First-principles data

We ran r2SCAN on the (0 0 1) face of epsilon-iron monosilicide (t_film = 8.8 Å) (remark: doubtful: it includes the strain energy of another functional's geometry) and found that its surface formation energy is 2.15 J m-2.